Calculated properties

collision-limit rate theory on ωB97M-V//ωB97X-D3(BJ) predicts that the homogeneous gas reaction MoO2Br2 + GeH3 → MoO2Br + GeH3Br (abstraction route) (remark: not checked against measurements; no saddle was found, and the real rate may be far lower) has a log10 of an upper limit on the rate constant (cm³ molecule⁻¹ s⁻¹) at 100 °C in the high-pressure limit of -9.5, a log10 of an upper limit on the rate constant (cm³ molecule⁻¹ s⁻¹) at 200 °C in the high-pressure limit of -9.5, a log10 of an upper limit on the rate constant (cm³ molecule⁻¹ s⁻¹) at 300 °C in the high-pressure limit of -9.5 and a log10 of an upper limit on the rate constant (cm³ molecule⁻¹ s⁻¹) at 400 °C in the high-pressure limit of -9.4. r2SCAN+rVV10 predicts that the etch step (*Si)GeCl3 + Cl2(g) → *SiCl + GeCl4(g) (Cl2 breaking the last Ge-Si back bond; once the site has reacted with 2 Cl2) on Si0.5Ge0.5(100)-2×1 with one Cl saturating the dangling bond of each dimer atom (at the Ge that starts bonded to Cl at 2.18, Cl at 2.18, Cl at 2.19, Cl at 2.77 and Si at 2.53 Å, whose 2.53 Å bond breaks, 1.22 nm² cell) (remark: not checked against measurements; includes the strain of a crowded layer; may include the relief of strain in an etched pit; one random arrangement of the alloy) has a ΣE(isolated products) − ΣE(isolated reactants) of -3.83 eV. HSE06 on r2SCAN geometries predicts that a Zn atom (bonded to 4 O; 3.66 Å from the defect) at an O vacancy with one H 4.0 Å away (charge -1; as H on metal; the missing O was bonded to 1 In, 1 Ga and 1 Zn; the metals nearest to the vacant site are Ga at 1.4 Å, In at 1.7 Å, Zn at 2.2 Å, Zn at 3.3 Å and In at 3.5 Å) in amorphous InGaZnO4 (remark: such values missed their lab check; a learned potential made the glass; metals trap two of the electrons, and in HSE06 such forms are almost never as stable as charge +1) has a QCC C_Q for Zn-67 of -24.0 MHz. r2SCAN on r2SCAN+rVV10 geometries predicts that a surface O atom (bonded to H and 3 La; 0.3 Å below the adsorbate-free surface's top heavy atom) beside the adsorbed product of the step O-H* + TaCl5 → O-TaCl4* + HCl on hydroxylated hexagonal La2O3(0001) with a surface OH concentration of 10.0 × 10¹⁴ cm⁻² (coverage 0.83 × 10¹⁴ cm⁻²) (remark: one of several forms of this termination; the surface is metastable, as it has a lower form; the product may have lower forms; a little less sure, as it converged slowly) has a final-state partial charge on O from Bader analysis, including the charge of the core hole of -0.84 e. r2SCAN with semicore states gives a Ga atom (bonded to 4 O at 1.85 to 1.91 Å) in non-crystalline In–Ga–Zn oxide with [In]:[Ga]:[Zn] = 3:2:1 (pristine structure from quench run 6) (remark: such values missed their lab check; a learned potential made the glass) a ⁷¹Ga quadrupolar coupling constant C_Q of 20.4 MHz. HSE06 ΔSCF on r2SCAN geometries predicts that substitutional Si on the Al site neighboring substitutional Si on the Al site (Si(Al)–Si(Al)) in AlAs (charge 0, atom: Si with 3 As at 2.40 Å and 3 Al at 2.94 to 2.96 Å, part of the defect) (remark: such values missed their lab check; one k-point can split like atoms by about 0.3 eV; the frozen core may make Si's shifts 10 to 20% too large) has a Si 2p core-level shift with respect to Si_Al in the +1 charge state of -1.65 eV. PBEsol on rescaled r2SCAN geometries (VASP) predicts that Sb_Se at the (0001) I2 stacking fault in CdSe (P6_3mc) (q = -1) (remark: not checked against measurements; uncertain by about 0.01 eV from the potential step across the fault) has a dopant segregation energy at the site closest to the fault plane, taken from the side of the polar fault with the lower dopant energy, negative values meaning segregation is favored of 0.007 eV and a dopant segregation energy at the most favorable site near the fault, taken from the side of the polar fault with the lower dopant energy, negative values meaning segregation is favored of -0.006 eV. r2SCAN+rVV10 gives the reaction Zn-O-H* + Sn(NMe2)4 → Zn-O-Sn(NMe2)3* + HNMe2 (next cycle's ligand exchange; following O-H* + ZnMe2 → O-ZnMe* + CH4 and then O-ZnMe* + H2O → O-Zn(OH)* + CH4; the grafted Zn is bonded to one O and one OH of the surface) on hydroxylated α-cristobalite SiO2(101) (single silanols, 4.9 OH/nm²) (cell area 1.63 nm²) (remark: not checked against measurements) an adsorption energy E_ads of the reactant (negative = exothermic) of -1.91 eV, a final-state energy with the by-product desorbed, referenced to the isolated reactants of -1.15 eV, a net energy change from isolated reactants to isolated products at the most favorable site examined of -1.21 eV, a net energy change for adsorption plus surface reaction, starting from separated reactants and excluding product desorption of -2.01 eV and an E_des of the gas-phase product of 0.86 eV. HSE06//r2SCAN+rVV10 predicts that initially bare rutile TiO2(110), after replacing 0.9 O per nm² by S (1.15 nm² supercell) (remark: sensitive to the slab's thickness) has a change in vacuum level on surface modification, aligned to the potential in the slab interior of 0.15 eV. CCSD(T)//ωB97X-D3(BJ) predicts that the gas-phase ion-pair formation e⁻ + Ti(NH2)2(NMe2) → Ti(NH2)2⁻ + NMe2⁺ (rearranged) + e⁻ (remark: not checked against measurements; spin-contaminated) has an Eth (thermochemical, 0 K) of 9.06 eV. harmonic transition-state theory on rev-vdW-DF2 predicts that the reaction Al(CH3CH(CH2)CH3)(hfac)* → Al(hfac)* + CH3CH(CH2)CH3* on Al/Cu-terminated η2-CuAl(001) (axes b < c < a) (hfac: hexafluoroacetylacetonate) (remark: this method missed its lab check on barriers) has a lg(k_fwd/s⁻¹) at 200 °C of -5.8, a lg(k_fwd/s⁻¹) at 300 °C of -2.5, a lg(k_fwd/s⁻¹) at 400 °C of -0.2 and a log10(k_rev/s⁻¹) at 300 °C, per site at unit coverages of 2.0. TASK gives Ga-vacancy defect near the interface of a pseudomorphically strained Al0.5Ga0.5N epilayer on GaN(0001) (distance 1.6 Å into the Al0.5Ga0.5N from interface 1, Ga-face GaN(0001) against Al0.5Ga0.5N, site coordinated by 4 N) (remark: one site in one model; a metastable level in HSE06; the defect moves or rebonds away from this site; the same calculation in HSE06 missed its lab check) a thermodynamic charge-state transition energy (+3/+2) from the valence band top of GaN of 0.36 eV. RPBE on rescaled r2SCAN geometries gives a free-standing 1.22 nm thick (100) film of PtAl (P213) (10 atomic layers, both faces Al/Pt-terminated and cut 0.92 Å above the next Al/Pt layer, with 4.2 H atoms/nm² adsorbed in an ordered layer on the top face) a DOS at EF per conductor atom of 0.244 states/(eV atom). DD-PBE0 on HSE06 geometries gives substitutional N on the O site neighboring substitutional Sc on the Zr site (N(O)–Sc(Zr)) in monoclinic ZrO2 (P2_1/c) (charge +1, spin 1/2, on the O site with 3 Zr at a mean 2.09 Å, about C1 symmetry, nucleus: Sc with 6 O at 2.06 to 2.27 Å and 1 N at 2.13 Å, part of the defect, 2.13 Å from the atom with the most spin) (remark: not checked against measurements) a ⁴⁵Sc quadrupolar coupling constant CQ of 22.1 MHz. transition-state theory with Eckart tunneling on r2SCAN-D4//ωB97X-D3(BJ) predicts that the gas-phase protolysis MnCp2 + CH3C(O)OH → Mn(CH3C(O)O)Cp + CpH (remark: the same calculation in ωB97M-V missed its lab check on rates; a ground state's spin is unsure) has a log10 of the bimolecular rate constant in cm³/(molecule·s) at 100 °C (high-pressure limit) of -10.6, a log10 of the bimolecular rate constant in cm³/(molecule·s) at 200 °C (high-pressure limit) of -11.4, a log10 of the bimolecular rate constant in cm³/(molecule·s) at 300 °C (high-pressure limit) of -11.9 and a log10 of the bimolecular rate constant in cm³/(molecule·s) at 400 °C (high-pressure limit) of -12.3. r2SCAN ΔSCF on r2SCAN+rVV10 geometries gives a Mo atom (bonded to 2 O and 2 Cl) of intact adsorbed MoO2Cl2 on clean (100) surface of silicon with p(2×2) ordering of buckled dimers (coverage 0.85 × 10¹⁴ cm⁻²) (remark: its lab check passed, but had no case like this; its calibration, in a metal, may not carry over; at best metastable, as a reacted form is lower; less sure, as electrons probably drifted into a level that the hole pulls down; about the mean of a spin-split line; less sure for a transition metal in a compound) a Mo 3d5/2 binding energy (referenced to the vacuum level of the adsorbate-free surface, calibrated to one measured line) of 235.04 eV. r²SCAN predicts that interstitial Cl in VN (P-6m2) (Cl takes a site of N and pushes that atom out, under 1 bar each of HCl and H2, if no compound forms) (remark: not checked against measurements; the lowest interstitial has a host atom off its site, which may take a high barrier to reach; in the undisturbed crystal it would dissolve less, bind to vacancies much more strongly and perhaps move faster; the small cell strains the interstitial, raising its energy) has a log₁₀ ceq (dissolved Cl atoms per host atom, T = 100 °C) of -134.7, a log₁₀ ceq (dissolved Cl atoms per host atom, T = 400 °C) of -77.0 and a log₁₀ ceq (dissolved Cl atoms per host atom, T = 800 °C) of -50.2. r²SCAN gives a single vacancy neighboring an interstitial H atom (Vac(Ge)–H(i)) in Ge (lowest-energy configuration for each charge state) a lowest of the three principal elastic dipole components, charge -2, Fermi level pinned to the VBM (positive = lattice dilation) of -9.9 eV, a middle of the three eigenvalues of the elastic dipole P, charge state q = -2, Fermi level pinned at the VBM, P > 0 for expansion of -1.9 eV and a largest principal elastic dipole component, q = -2, Fermi level referenced to and set at the VBM (positive sign for lattice dilation) of -0.8 eV. HSE06 gives substitutional Cu on the Mg site (Cu(Mg)) in MgO (charge 0, spin 1/2, about D4h symmetry, nucleus: O with 1 Cu at 2.03 Å and 5 Mg at 2.11 to 2.17 Å, 2.03 Å from the atom with the most spin, mean of 2 alike) a spin-up minus spin-down p occupation in the atom's PAW sphere of 0.060 electrons. DD-RSH-CAM predicts that substitutional Pd on the La site (Pd(La)) in rhombohedral perovskite LaAlO3 has a shortest Pd–O separation, defect charge -2 of 2.35 Å, a distance of the Pd atom from the lattice site, charge -2 of 0.36 Å, a shortest Pd–O separation, defect charge -3 of 2.68 Å and a distance of the Pd atom from the lattice site, charge -3 of 0.03 Å. rev-vdW-DF2 gives HCOOH* decomposition into HCO* and OH* on the Ru(0001) surface carrying 0.6 cymene per nm² (1.59 nm² cell, cymene: p-cymene) (remark: this method missed its lab check on clean surfaces' barriers; an adsorbed state may be short-lived) an activation barrier for the back reaction starting from separately adsorbed products of 0.73 eV. HSE06 on r2SCAN geometries predicts that P on B's site at the P core of the 30° Shockley partial in BP (F-43m) (Burgers vector 1/6⟨112⟩, line along ⟨110⟩, glide plane (111), core structure: glide set, with its core atoms paired along the line, one defect per 12.8 Å of line) (remark: not checked against measurements) has a most stable charge state at the dislocation core with the Fermi level at mid-gap of 0.00 e, a most stable charge state in the bulk with the Fermi level at mid-gap of 2 e, a Fermi level above the bulk VBM at which the defect at the core changes between charge states +2 and +1 of 0.26 eV, a Fermi level above the bulk VBM at which the defect at the core changes between charge states +1 and 0 of 0.79 eV, a Fermi level above the bulk VBM at which the defect at the core changes between charge states 0 and -1 of 1.57 eV and a bulk defect level (+2/+1) above Ev of 1.25 eV. ωB97M-V/SMD//B3LYP-D4 predicts that the Si–N bond-breaking reaction of Si(NHSiH3)F2-NHSiH3 (a cluster representing silicon nitride) with F⁻ and NH4⁺ in water (associative (A) path, second alternative to the lowest found, 3 added explicit waters, 1 M preassembled etchant) (remark: this method missed its lab check; ωB97M-V's Si-N barriers are far below those from measured etch rates) has a ΔG‡ at 25 °C (maximum rise in G from the reactants or any prior minimum) of 58.3 kJ/mol. HSE06 gives interstitial hydrogen near the GeO2/Ge(001) heterointerface (7.7 Å on the Ge side of interface 2, coordinated by 2 Ge at charge +1 and by 1 Ge at charge -1) (remark: one site in one model; its depth differs with its charge; this method missed its lab check) an effective correlation energy U_eff at charge state 0 of -0.25 eV.